Calculated properties

According to LAK on r²SCAN geometries, Fd-3m diamond doped to a level of 2.8×10²¹/cm³ by replacing 1.56% of its C with In (neutral dopants on a regular lattice, r2SCAN cell of the dopant-free crystal, SOC off) (remark: not checked against measurements) has a shift of the conduction band edge on doping (aligned at the host's cores) of 0.044 eV, a spectral weight kept by the conduction band edge of 88 %, a share of the conduction band edge on In of 3.3 % and a spin splitting of the conduction band edge (minority minus majority) of 0.020 eV. At the LAK on r²SCAN geometries level, SiGe (F-43m) at 6.25% Mn occupancy of the Si site (1.5×10²¹ Mn atoms per cm³) (ordered alloy, neutral dopants in a periodic supercell, undoped r2SCAN lattice parameters, without SOC) (remark: not checked against measurements; its carriers are neither clearly free nor bound) shows a shift of the conduction band edge on doping (aligned at the host's cores) of 0.093 eV, a spectral weight kept by the conduction band edge of 79 %, a share of the conduction band edge on Mn of 16 % and a spin splitting of the conduction band edge (minority minus majority) of -0.187 eV. According to LAK on r²SCAN geometries, substitutionally Ge-doped InAlP<sub>2</sub> (P-4m2, 6.25% of P sites, 1.4×10²¹ cm⁻³) (ordered alloy, neutral dopants in a periodic supercell, undoped r2SCAN lattice parameters, without SOC) (remark: not checked against measurements; its carriers are neither clearly free nor bound) has a shift of the conduction band edge on doping (aligned at the host's cores) of 0.041 eV, a spectral weight kept by the conduction band edge of 99 %, a share of the conduction band edge on Ge of 1.5 % and a spin splitting of the conduction band edge (minority minus majority) of 0.023 eV. At the DFT-r2SCAN level, AlP (F-43m) with Si on 3.12% of the P sites (7.6×10²⁰ cm⁻³) (periodic array of neutral dopants, at the undoped r2SCAN lattice, site symmetry -43m, no spin-orbit coupling) (remark: not checked against measurements; another form is close in energy, and other methods may prefer it; its carriers are neither clearly free nor bound) shows a shift of the conduction band edge on doping (aligned at the host's cores) of 0.032 eV, a spectral weight kept by the conduction band edge of 100 %, a share of the conduction band edge on Si of 1.0 % and a spin splitting of the conduction band edge (minority minus majority) of 0.009 eV.